titanium nitride (TiN) (Fm-3m), under uniaxial tension along [100], all other stress components relaxed by r2SCAN meta-GGA (remark: past the first instability in r2SCAN) -> true stress at 10% tensile strain 32.0 GPa, true stress at 12.5% tensile strain 33.8 GPa, true stress at 15% tensile strain 34.1 GPa, true stress at 17.5% tensile strain 33.3 GPa
SiI3N(CH3)2* → N(CH3)2* + SiI3* on the Si-terminated C49-TiSi2(021) surface (a < c < b) by RPBE//rev-vdW-DF2 (remark: only an estimate, as no saddle converged) -> apparent activation energy relative to the gas-phase reactant 1.95 eV
amorphous indium gallium zinc oxide with an atomic ratio of In:Ga:Zn = 1:1:2, Zn atom (bonded to 4 O; 3.95 Å from the defect) at interstitial H (charge -1; as H on metal; nearest metals Ga at 1.6 Å, Zn at 2.1 Å, Zn at 3.0 Å, In at 3.2 Å and Zn at 3.3 Å) by HSE06 on r²SCAN geometries (remark: such values missed their lab check; a learned potential made the glass; usually not the lowest form at this charge; includes a lasting rearrangement of the glass) -> electric quadrupole interaction constant C_Q(⁶⁷Zn) -24.5 MHz
amorphous indium gallium zinc oxide with an atomic ratio of In:Ga:Zn = 1:3:2, In atom (bonded to 5 O; 2.77 Å from the defect) at interstitial H (charge -1; as a hydroxyl; nearest metals Zn at 2.3 Å, Ga at 2.4 Å, Ga at 2.4 Å, In at 2.8 Å and In at 3.2 Å) by r2SCAN meta-GGA (remark: not checked against measurements; a learned potential made the glass; metals trap two of the electrons, and in HSE06 such forms are almost never as stable as charge +1; includes a lasting rearrangement of the glass; without the cell's charged background, about 0.2 eV higher per unit of positive charge; with the core hole its sign may differ) -> In 1s binding energy shift in the initial-state approximation, relative to the In mean in the pristine film 0.25 eV, initial-state contribution to the In 1s binding energy shift, referenced to the same atom with no defect present 0.30 eV
isolated Ru adatom on Ru(0001) with 0.25 ML of Pb substituted into the surface layer by DFT (PBEsol) (remark: the same calculation in r2SCAN+rVV10 missed its lab check on metal adatoms; the adatom is metastable, as it's lower once it enters or rearranges the surface; the added element's arrangement is assumed) -> energy change on adsorbing an isolated atom on the surface (negative if bound) -5.960 eV
pristine (111) facet of Ag, ordered monolayer of the phosphonic acid C12H27O3P (R-PO(OH)2 → RPO3H* + ½ H2, R = dodecyl) by optB88-vdW on rev-vdW-DF2 geometries (remark: not checked against measurements; a small difference, which magnifies errors) -> incremental reaction energy per added molecule (3.47 → 3.97 nm⁻², negative if exothermic) -2.8 eV, incremental reaction energy per added molecule (3.97 → 4.63 nm⁻², negative if exothermic) -2.4 eV
breakup of the free negative ion SiH2BrI⁻ into SiHBrI⁻ and H fragments by ωB97M-V//ωB97X-D3(BJ) (remark: not checked against measurements) -> 0 K dissociation energy 1.90 eV
diamond cubic Si (Fd-3m), zirconium in an interstitial position, charge +2, spin 1, about C3v symmetry, nucleus: Si with 4 Si at 2.34 to 2.46 Å and 1 Zr at 2.85 Å, 2.85 Å from the atom with the most spin, mean of 3 alike by HSE06 hybrid DFT (remark: the isotropic part lacks core polarization) -> smallest-magnitude principal value of the ²⁹Si hyperfine tensor 1.30 MHz, ²⁹Si A-tensor principal component of second-largest magnitude 1.91 MHz, ²⁹Si HF tensor principal value Aii (largest in magnitude) -18.5 MHz
Zr2CuSi4 (Cmcm), r2SCAN structure, axes c < a < b by DFT (PBEsol) -> (ρ₀λ)_a, constant mean free path 17.2 ×10⁻¹⁶ Ω m², b-axis ρ₀λ figure of merit in the constant-mean-free-path approximation 52.3 ×10⁻¹⁶ Ω m², resistivity–mean free path product for transport along c, constant-λ approximation 20.6 ×10⁻¹⁶ Ω m², resistivity-mean free path product ρλ in the constant-λ approximation (from the orientationally averaged conductivity) 23.8 ×10⁻¹⁶ Ω m²
amorphous indium gallium zinc oxide with an atomic ratio of In:Ga:Zn = 1:3:6, O atom (bonded to 1 Ga and 2 Zn; to 1 In, 1 Ga and 2 Zn without the defect; 2.65 Å from the defect) at interstitial H (charge -1; as a hydroxyl; nearest metals Zn at 2.4 Å, Zn at 2.4 Å, Zn at 2.6 Å, Zn at 2.7 Å and In at 2.7 Å) by HSE06 on r²SCAN geometries (remark: such values missed their lab check; a learned potential made the glass; it may ionize in a larger cell; metals trap two of the electrons, and in HSE06 such forms are almost never as stable as charge +1) -> electric quadrupole coupling constant C_Q of the O-17 nucleus 3.27 MHz
gas-phase dissociation GeMe3F → GeMe2F + CH3 by r²SCAN-D4//ωB97X-D3(BJ) (remark: not checked against measurements) -> bond strength (BDE, 0 K) 3.20 eV
bimolecular gas-phase O-transfer step from Ru(C6H6) + N2O to RuO(C6H6) + N2 by ωB97X-D3(BJ) -> second reactant's reacting N–O bond length 1.18 Å, Mayer bond order of the reacting N-O bond in the second reactant 1.74, Hirshfeld charge of the reacting N atom in the second reactant 0.22 e